DFT results

Formula, Symmetry, Theory, Remark, Excess enthalpy over a mechanical mixture of P63/mmc ZrN and P63/mmc ZrC [meV atom⁻¹]
Zr₃C₂N, P6₃22, PBEsol, doubtful, 21.47